Simulation summary

Calculations on MnCoNi₂ (space group Pmmm) ([001] axis strained uniaxially by -1.5%) with GGA-PBE yield a longest distance from Co to its first shell of neighbours of 2.506 Å and a mean transverse strain of 0.329 %.
Calculations on Y₂InAs₃ (space group P-6m2) (in the Y₂GaAs₃ lattice) with GGA-PBEsol yield a mean distance to the nearest neighbour of 2.823 Å and a mean distance from the In site to its 6 nearest neighbours of 2.815 Å.